{"formula": "Al3AgPtCo", "sg": "I4/mmm", "xc": "DFT (PBEsol)", "lowest optical-branch frequency at the BZ center (negative for an imaginary mode) [cm⁻¹]": 67.19}
{"formula": "Y2ZnGeN4", "sg": "I-42m", "xc": "DFT (PBEsol)", "lowest optical-branch frequency at the BZ center (negative for an imaginary mode) [cm⁻¹]": 142.3, "ε_∞ (isotropic average)": 7.041, "static refractive index n(0) averaged over directions": 2.654}
{"formula": "AlFe2Cr", "sg": "P4/mmm", "xc": "PET-OMat-S (machine-learned potential)", "lowest optical-branch frequency at the BZ center (negative for an imaginary mode) [cm⁻¹]": 203.6}
{"formula": "BAl3P3As", "sg": "P3m1", "xc": "DFT (PBEsol)", "lowest optical-branch frequency at the BZ center (negative for an imaginary mode) [cm⁻¹]": 65.80}
{"formula": "CdAg3", "sg": "Pm-3m", "xc": "DFT (PBEsol)", "lowest optical-branch frequency at the BZ center (negative for an imaginary mode) [cm⁻¹]": 106.9}
{"formula": "Mn2SeTe", "sg": "P3m1", "xc": "DFT (LDA)", "remark": "not the ground state", "lowest optical-branch frequency at the BZ center (negative for an imaginary mode) [cm⁻¹]": 40.40}
{"formula": "Hg5ZnS2Te4", "sg": "P3m1", "xc": "SOGGA", "lowest optical-branch frequency at the BZ center (negative for an imaginary mode) [cm⁻¹]": 13.54}
{"formula": "KScSeTe", "sg": "R3m", "xc": "PET-MAD-S 1.6 (machine-learned potential)", "lowest optical-branch frequency at the BZ center (negative for an imaginary mode) [cm⁻¹]": 100.2}
{"formula": "Bi4MgSrO8", "sg": "Cm", "xc": "MACE-MPA-0+D3(BJ) (machine-learned potential)", "lowest optical-branch frequency at the BZ center (negative for an imaginary mode) [cm⁻¹]": -26.79}
{"formula": "GaInSeTe", "sg": "P-6m2", "xc": "MACE-MPA-0+D3(BJ) (machine-learned potential)", "lowest optical-branch frequency at the BZ center (negative for an imaginary mode) [cm⁻¹]": 22.51}
{"formula": "Y4H11F", "sg": "Cm", "xc": "DFT (PBEsol)", "lowest optical-branch frequency at the BZ center (negative for an imaginary mode) [cm⁻¹]": 94.74}
{"formula": "PbMgSe2", "sg": "I-42d", "xc": "DFT (LDA)", "lowest optical-branch frequency at the BZ center (negative for an imaginary mode) [cm⁻¹]": 28.18}
{"formula": "InPd2Pt", "sg": "P4/mmm", "xc": "PET-OMat-S (machine-learned potential)", "lowest optical-branch frequency at the BZ center (negative for an imaginary mode) [cm⁻¹]": 106.2}
{"formula": "Gd4Rb3CsTe8", "sg": "R-3m", "xc": "DFT (r2SCAN)", "lowest optical-branch frequency at the BZ center (negative for an imaginary mode) [cm⁻¹]": 42.31}
{"formula": "Cr7V", "sg": "P4/mmm", "xc": "hybrid DFT (HSE06)", "lowest optical-branch frequency at the BZ center (negative for an imaginary mode) [cm⁻¹]": 195.2}
{"formula": "PbGeSi4N8", "sg": "I-4", "xc": "BEEF-vdW", "lowest optical-branch frequency at the BZ center (negative for an imaginary mode) [cm⁻¹]": 115.5}